At the GGA-PBEsol level, ordered LiBr₀.₅I₀.₅ [I-42d] shows a mean electron mass of 0.36 electron masses.
According to r2SCAN meta-GGA, magnesium thioaluminate (MgAl₂S₄) [I-42m] has a mean electron mass of 0.44 electron masses.
At the r2SCAN meta-GGA level, Ag1 Br3 Cl3 K1 Re1 [P1] (remark: doubtful) shows a mean electron mass of 1.77 electron masses.
At the HSE06 hybrid DFT level, Ag2 Be1 Se4 Sn1 [I-4] shows a mean electron mass of 0.14 electron masses.
At the TASK level, Cs2 F4 In1 K1 [Cm] shows a mean electron mass of 1.25 electron masses.
According to r2SCAN meta-GGA, O6 Th1 Zr2 [C2/m] has a mean electron mass of 1.70 electron masses.
According to GGA-PBEsol, Ca2NF [Fd-3m] has a mean electron mass of 0.44 electron masses.
At the r2SCAN meta-GGA level, BaSrGa2F10 [C2] shows a mean electron mass of 0.58 electron masses.
According to LMBJ, Mg6 S5 Se1 Te2 Zn2 [Fmm2] has a mean electron mass of 0.32 electron masses.
According to rVV10, Al1 P1 S1 Si1 [P3m1] has a mean electron mass of 0.51 electron masses.
At the GGA-PBEsol level, Ga2TeS5 [P1] shows a mean electron mass of 0.60 electron masses.
At the r2SCAN meta-GGA level, Ca1 O3 Sr2 [P-3m1] shows a mean electron mass of 0.53 electron masses.